According to r2SCAN+rVV10, GeBr3Cl (Pmn21) has an energy separation between the two highest valence bands of 0.00 eV. According to r2SCAN + SOC, ordered ZnTe$_{0.5}$Se$_{0.5}$ (P$\bar{4}$m2) has an energy separation between the VBM and the split-off band of 0.66 eV, a spin splitting of the valence band of 0.00 meV and a conduction band spin-splitting energy of 0.00 meV. According to r²SCAN, MnPd$_{2}$Zn (P4/mmm) has a formation energy of -0.54 eV per atom. According to r²SCAN, TaRh$_{2}$ (Cmmm) has an elastic tensor component C$_{11}$ of 390 GPa, an elastic tensor component C$_{12}$ of 203 GPa, an elastic tensor component C$_{13}$ of 223 GPa, an elastic tensor component C$_{22}$ of 404 GPa, an elastic tensor component C$_{23}$ of 192 GPa and an elastic tensor component C$_{33}$ of 423 GPa. According to r²SCAN, CmMnPO (P4/nmm) has a conduction-band effective mass of 3.70 m₀. At the r²SCAN level, CaYNi$_{2}$Al$_{4}$ (Amm2) shows a mean atoms-in-molecules (AIM) basin volume for Ca of 13.7 Å^3, a mean atoms-in-molecules (AIM) basin volume for Y of 16.6 Å^3, a mean atoms-in-molecules (AIM) basin volume for Ni of 27.7 Å^3 and a mean atoms-in-molecules (AIM) basin volume for Al of 14.7 Å^3. At the r²SCAN level, Y4Rh3Ir (P4/mmm) shows an absorptive part of the interband relative permittivity at 0.5 eV of 97, an absorptive part of the interband relative permittivity at 0.75 eV of 56, an absorptive part of the interband relative permittivity at 1 eV of 33, an absorptive part of the interband relative permittivity at 1.25 eV of 21, an absorptive part of the interband relative permittivity at 1.5 eV of 15 and an absorptive part of the interband relative permittivity at 2 eV of 8.8. According to r²SCAN, La$_{2}$Ag$_{3}$Al (Fmmm) has a minimum Ag–Al interatomic distance of 2.67 Å and a minimum La–Ag interatomic distance of 3.29 Å. At the r²SCAN level, Mg2NbIn4 (I4/mmm) shows an electric field gradient V$_{zz}$ at Mg of -1.59 ×10²¹ V/m², an asymmetry parameter of the electric field gradient at Mg of 0.56, an unsigned quadrupole coupling constant (QCC) of Mg of 7.65 MHz, a maximum magnesium nuclear quadrupole resonance (NQR) frequency of 2.18 MHz, an electric field gradient V$_{zz}$ at Nb of 1.75 ×10²¹ V/m² and an asymmetry parameter of the electric field gradient at Nb of 0.00. According to r²SCAN, ordered Cs$_{0.5}$Rb$_{1.5}$MgPb (Pm) has an electron density-of-states effective mass of 0.12 m₀, an effective density of states in the conduction band at room temperature of 1.1e+18 per cm³, an energy separation between the two lowest conduction bands of 0.28 eV, a m$_{h}$ of 1.7 m₀, a m*$_{DOS}$,h of 2.8 m₀ and a VB effective density of states at room temperature of 1.2e+20 per cm³. At the r²SCAN level, KPb (I4$_{1}$/acd) shows a d$_{NN}$(Pb–Pb) of 3.11 Å and a minimum K–Pb interatomic distance of 3.72 Å. At the r²SCAN level, Cr$_{3}$FeAl$_{2}$ (P4mm) shows an electric field gradient V$_{zz}$ at Fe of -1.67 ×10²¹ V/m² and an asymmetry parameter of the electric field gradient at Fe of 0.00.